MACE-MPA-0 (machine-learned potential) run on 3C-GaP, +2.4% biaxial strain in the (001) plane, other dimensions held finished: wavenumber of the lowest-lying optical phonon at the Brillouin zone centre (negative if imaginary) = 310.1 cm^-1
PET-OMat-S (machine-learned potential) run on Al2Rh (P4/mmm) finished: wavenumber of the lowest-lying optical phonon at the Brillouin zone centre (negative if imaginary) = 181.9 cm^-1